First-principles data

Compound & Space group & Case & Functional & Result \\
\hline
CsCl-type OsZr & - & neutral missing osmium atom, 32-atom cell & GGA-PBE & D(E) averaged from about 0.4 eV below to about 0.4 eV above EF 0.303 states/eV per atom \\
Nb3O8Ti & Cmmm & (010) surface, 6.9 Å film & GGA-PBE & D(E) averaged from about 0.2 eV below to about 0.2 eV above EF 0.707 states/eV per atom \\